Simulation summary

We ran rMS-RPBEl on a 2D sheet of SSeW in Pnma (N = 3 layers) and found that its ionization potential (IP) is 4.94 eV. We ran HSE on AlGa3N2P2 in R3m and found that its formation energy is -0.33 eV/atom. We ran PBEsol+DMFT on Pd on the Cu site (PdCu) in AgCu2PS4 in Pmn2_1 (site fraction 1/8) and found that its highest long-lived on-site d-electron moment in the paramagnetic (PM) phase is 0.027 μB and its highest instantaneous on-site magnetic moment of the d electrons is 0.467 μB. We ran DFT-LDA on Ag2LaSi2(1 0 0) in I4/mmm (slab thickness = 4.3 Å) and found that its surface formation energy is 1.50 J/m2.